Calculations on P substituting for Ru at the Σ7 (321)[-111] symmetric tilt grain boundary in CsCl-type RuAl (1.0 solute atoms per nm²) with r²SCAN (remark: not checked against measurements) yield a segregation energy from the same sort of site in bulk RuAl (negative if bound) (most stable site) of -1.36 eV.